Calculated properties

Within r2SCAN meta-GGA, polar orthorhombic (Pca21) HfO2 with Eu on 18.8% of the cation sites and compensating vacancies on 4.69% of the O sites (stress-free, one quasi-random Hf26Eu6O61 cell, single domain, axis 1 the long one and 3 along the polarization as counted from fluorite) (remark: not checked against measurements; the polar phase is strongly distorted; a more distorted form of the stress-free polar phase is lower) is found to have a stiffness matrix element C44 of 61 GPa, a stiffness matrix element C55 of 54 GPa and a stiffness matrix element C66 of 69 GPa.